Computed values

bare TiN(100), reaction Ru(EtCp)2 → C14H17Ru* + H* (by C-H scission, on the surface's metal atoms; Ru(EtCp)2 = bis(ethylcyclopentadienyl)ruthenium) at a full inhibitor layer of diethyl disulfide (bound by Et2S2 → 2 C2H5S*; 2.8 per nm²), 1.78 nm² cell, gas at 10 Pa by transition-state theory on r²SCAN+rVV10 (remark: not checked against measurements; from a constrained structure, not a true saddle; its electronic state is in doubt; with estimated vibrations) -> Arrhenius E_a of the reaction from the adsorbed state at 250 °C 2.64 eV, log₁₀ of the Arrhenius prefactor for the surface reaction starting from the adsorbed state, in s⁻¹, at 250 °C 13.5, log10(k/s⁻¹) from the adsorbed state at 250 °C -12.0, log10 of the reaction probability per surface collision at 250 °C -25.0
bare a-HfO2, reaction HfCp(NMe2)3 → Hf(C5H5)(NMe2)2* + NMe2* (HfCp(NMe2)3 = (cyclopentadienyl)tris(dimethylamido)hafnium), 1.19 nm² surface unit cell, gas-phase pressure of 10 Pa by transition-state theory on rev-vdW-DF2//r²SCAN+rVV10 (remark: this method missed its lab check on sticking probabilities; crowded by its periodic images; one patch of a glass that a learned potential made) -> Arrhenius E_a of the reaction from the adsorbed state at 250 °C 0.24 eV, log10(k/s⁻¹) from the adsorbed state at 250 °C 11.4
methylated amorphous SiO2 (a model of SiOCH), with 2.8 Si-CH3 and 1.4 OH per nm², reaction O-H* + Ir(MeCp)(chd) → O-Ir(chd)* + MeCpH (Ir(MeCp)(chd) = (1,3-cyclohexadiene)(methylcyclopentadienyl)iridium), 1.45 nm² cell, gas at 10 Pa by transition-state theory on r²SCAN+rVV10 (remark: this method missed its lab check on sticking probabilities; one patch of a glass that a learned potential made; the slab may have a lower form) -> Arrhenius E_a of the reaction from the adsorbed state at 250 °C 1.43 eV, log₁₀ of the Arrhenius prefactor for the surface reaction starting from the adsorbed state, in s⁻¹, at 250 °C 12.7, log10(k/s⁻¹) from the adsorbed state at 250 °C -1.1, log10 of the reverse rate constant in s⁻¹ at 250 °C 7.4, log10 of the reaction probability per surface collision at 250 °C -13.3
bare ruthenium(0001), reaction Hf(NMe2)4 → C8H23HfN4* + H* (by C-H scission; Hf(NMe2)4 = tetrakis(dimethylamido)hafnium) at a full inhibitor layer of 1-hexene (bound by BuCHCH2 → C6H11* + ½ H2; 4.4 per nm²), less one molecule per cell,, 1.57 nm² surface unit cell, gas-phase pressure of 10 Pa by transition-state theory on rev-vdW-DF2//r²SCAN+rVV10 (remark: not checked against measurements; with estimated vibrations) -> Arrhenius E_a of the reaction from the adsorbed state at 250 °C 1.14 eV, log10(k/s⁻¹) from the adsorbed state at 250 °C -2.3, log10 of the reverse rate constant in s⁻¹ at 250 °C 7.5, log10 of the reaction probability per surface collision at 250 °C -14.2
bare tungsten(110), reaction [C8H18O3P]H* + Hf(NMe2)4 → [C8H18O3P]Hf(NMe2)3* + HNMe2 (Hf(NMe2)4 = tetrakis(dimethylamido)hafnium) at a full inhibitor layer of octylphosphonic acid (bound by OctPO3H2 → PC8H18O3* + ½ H2; 5.4 per nm²), 1.48 nm² surface unit cell, gas-phase pressure of 10 Pa by transition-state theory on r²SCAN+rVV10 (remark: not checked against measurements; from a constrained structure, not a true saddle; with estimated vibrations) -> Arrhenius E_a of the reaction from the adsorbed state at 250 °C 8.50 eV, log₁₀ of the Arrhenius prefactor for the surface reaction starting from the adsorbed state, in s⁻¹, at 250 °C 8.5, log10(k/s⁻¹) from the adsorbed state at 250 °C -73.4, log10 of the reaction probability per surface collision at 250 °C -87.8
bare copper(111), reaction C4H3S* + H2O → thiophene + OH* at a full inhibitor layer of thiophene (bound by thiophene → C4H3S* + ½ H2; 4.7 per nm²), 1.48 nm² surface unit cell, gas-phase pressure of 10 Pa by transition-state theory on rev-vdW-DF2//r²SCAN+rVV10 (remark: r2SCAN+rVV10 missed its lab check on layers' densities and losses; a higher saddle may lie on the way; includes a rearrangement of the surface; other bonds change too; the reference surface relaxed to a lower form; the surface rearranged as it relaxed) -> Arrhenius E_a of the reaction from the adsorbed state at 250 °C 0.80 eV, log10(k/s⁻¹) from the adsorbed state at 250 °C 3.4